At the DFT (r2SCAN) level, trigonal CrBaCsH₆ (P3m1) shows a calculated bandgap energy of 3.0 eV.